Task: estimate the PET-MAD, harmonic, on a structure that the potential relaxed and DFT didn't result for Ga(CO3)F in Pnma.
Answer: lowest Γ-point optical phonon frequency from a machine-learned potential (negative if imaginary) 50 1/cm, MLIP highest zone-center phonon frequency without the non-analytical correction 1575 1/cm, MLIP-predicted frequency of the softest cell-doubling mode (negative for an unstable mode) 46 1/cm, largest imaginary phonon frequency from a machine-learning potential (given as negative, 0 if none) 0 1/cm, highest phonon frequency from a machine-learned interatomic potential 1611 1/cm and ⟨ω_ph⟩ (ML potential) 536 1/cm